Simulation summary

amorphous InGaZnO4 of low density (5.24 g/cm³), In atom (bonded to 5 O; 3.88 Å from the defect) at an O vacancy holding one H (charge +1; as H on metal; the missing O was bonded to 1 In, 1 Ga and 1 Zn; nearest metals Zn at 1.9 Å, In at 2.2 Å, Zn at 2.7 Å, Ga at 2.9 Å and In at 3.2 Å) | r2SCAN meta-GGA (remark: not checked against measurements; a learned potential made the glass; without the cell's charged background, about 0.2 eV higher per unit of positive charge; with the core hole its sign may differ) | initial-state In 1s binding-energy shift (relative to its element's mean in the defect-free film): 0.33 eV | initial-state In 1s binding-energy shift (relative to the same atom without the defect): -0.04 eV
gas-phase reaction Zr(OMe)4(OH2) → Zr(OMe)4 + H2O | a collision-limit estimate on ωB97M-V//PBE0-D3(BJ) (remark: not checked against measurements) | log10 of an upper bound on the high-pressure rate constant in s⁻¹ (200 °C): 12.1 | log10 of an upper bound on the high-pressure rate constant in s⁻¹ (300 °C): 12.8
amorphous Si3N4 with 4.3×10¹⁴ cm⁻² NH2 and 4.3×10¹⁴ cm⁻² NH, reaction N-H* + Ru(tmm)(CO)3 → N-Ru(CO)3(tmm·H)* (Ru(tmm)(CO)3 = tricarbonyl(trimethylenemethane)ruthenium) at a full inhibitor layer of acetic acid (bound by AcOH + NH2* → C2H3O2* + NH3; 4.3 per nm²), less one molecule per cell,, surface cell area 1.16 nm², p = 10 Pa | transition-state theory on optB88-vdW//r2SCAN+rVV10 (remark: not checked against measurements; from a constrained structure, not a true saddle; its edge-sharing tetrahedra may be unusually reactive; one patch of a glass that a learned potential made; the product can fall back, so it assumes a further step that takes 1 s; the slab has a lower form; the true top may be higher; with estimated vibrations) | log10 of the net rate per site in s⁻¹, ignoring competing reactions (150 °C): -16.5 | log10 of the net rate per site in s⁻¹, ignoring competing reactions (250 °C): -15.9 | log10 of the net rate per site in s⁻¹, ignoring competing reactions (350 °C): -15.5
dissociation step *Ru(CH2CHCH2)(CH2CHCH) → *Ru(CH2CHCH2) + *CH2CHCH on the (0001) facet of Ru | optB88-vdW//rev-vdW-DF2 (remark: the same calculation in rev-vdW-DF2 missed its lab check) | activation barrier from the adsorbed reactant: 0.47 eV
amorphous In-Zn oxide (In:Zn = 1:1), O atom (bonded to 1 In and 3 Zn; 3.32 Å from the defect) at interstitial H (charge -1; as H on metal; nearest metals In at 1.8 Å, Zn at 2.3 Å, Zn at 2.7 Å, Zn at 2.9 Å and Zn at 3.0 Å) | HSE06 on r2SCAN geometries (remark: such values missed their lab check; a learned potential made the glass; usually not the lowest form at this charge; includes a lasting rearrangement of the glass) | quadrupole coupling C_Q of ¹⁷O: 2.62 MHz
H-covered Si(001)-2×1, strained by +1.5% in its plane, reaction H* + H* → H2(g) (recombinative desorption; both atoms leave one Si atom) with both atoms from the first of two neighbouring top atoms that aren't dimerised (SiH-H and SiH-H), 2.44 nm² cell | rev-vdW-DF2//r2SCAN+rVV10 (remark: not checked against measurements) | reaction energy (to the separated products): 1.56 eV | reaction energy (to the adsorbed products, before desorption): 1.72 eV
alpha-quartz silica, Cu dopant on a Si site, charge -1, spin 1, about C2 symmetry, nucleus: Si with 4 O at 1.58 to 1.63 Å, 3.14 Å from the atom with the most spin, mean of 2 alike | r2SCAN on HSE06 geometries | net spin on the atom (in its Voronoi cell): 0.006 electrons
non-crystalline HfO2 carrying 6.7 OH per nm² of surface, O atom (bonded to C, and to 2 Hf of the surface) of intact adsorbed butanal, θ = 0.84 nm⁻² | HSE06 ΔSCF on r2SCAN+rVV10 geometries (remark: its lab check passed, but had no case like this; one small patch, and a learned potential made the glass; a bond of the surface opens) | core-level O 1s binding energy (from the vacuum level of the adsorbate-free surface, calibrated to one measured line): 535.89 eV | core-level O 1s binding-energy shift (relative to the substrate's own line): 1.54 eV
bare Cu(111), ordered monolayer of the carboxylic acid C5H10O2 (R-COOH → RCOO* + ½ H2, R = butyl), 3.64 molecules per nm², 1 per cell | optB88-vdW on rev-vdW-DF2 geometries (remark: not checked against measurements) | reaction energy per molecule (from the uncoated surface and the gas, negative if favourable): -1.11 eV
OCH3 + O⁺ dissociation channel of isolated CH3OO⁺, parent molecule: methylperoxyl radical | ωB97M-V//ωB97X-D3(BJ) (remark: not checked against measurements; unsure, as CCSD(T) disagrees; the ion is at best metastable) | dissociation energy at 0 K: 6.28 eV
AlMe3 adsorbed on fluorinated α-Al2O3(0001), with 5.1 terminal F and 5.1 bridging F per nm², coverage 0.73 per nm², reacted: split into AlC2H6 (on F) and CH3 (on Al), 1 Al-C bond opened | RPBE-D3//r2SCAN+rVV10 (remark: not checked against measurements; counts from the monomer, though the vapour can be largely dimers; other products may be lower) | reactive adsorption energy from the gas (negative if exothermic): -1.99 eV
cyclo[CCCHCHCHCH](ads) on TiSi(210) (Si-terminated, axis convention b < c < a) | rev-vdW-DF2 (remark: this method missed its lab check) | formation energy (against CH4(g) and H2(g)): 6.70 eV
the gas-phase dissociative electron attachment e⁻ + AlH(iBu) → Al(iBu) + H⁻ | B2GP-PLYP-D3(BJ)//ωB97X-D3(BJ) (remark: not checked against measurements) | thermochemical threshold energy at 0 K: 1.50 eV
argutite (germanium dioxide), Si dopant on a Ge site | r2SCAN with HSE06 band edges + a polaron self-interaction correction (remark: may be too deep; the host's gap may be too narrow) | transition level above valence band (+1/0): 0.22 eV | transition level below conduction band (+1/0): 3.53 eV
NHNH adsorbed on W(110) | rev-vdW-DF2 | shortest bond from adsorbate N to surface W: 2.11 Å | N-H bond length within the adsorbate: 1.03 Å | N-N bond length within the adsorbate: 1.49 Å
*SiCl3 → *SiCl2 + *Cl over Mo(321) | rev-vdW-DF2 (remark: a reactant or product has no intact minimum; further bonds break past the saddle) | Cl-Si distance in the transition state (breaking bond): 2.70 Å | magnitude of the transition state's imaginary frequency (rigid slab): 115 cm-1 | net Bader charge on the adsorbate in the transition state: -0.84 e | zero-point correction to the forward barrier: -0.01 eV
W(110)/amorphous Al2O3/W(110) structure with its oxygen content raised by 6.2 atoms per nm², interface-2 | r2SCAN meta-GGA (remark: one small model of the interface; the same calculation in HSE06 failed its lab check on electron barriers) | hole barrier from the Fermi level to the oxide's VBM: 3.13 eV
gaseous SiH3 | ωB97M-V//PBE0-D3(BJ) | ground-state spin multiplicity: 2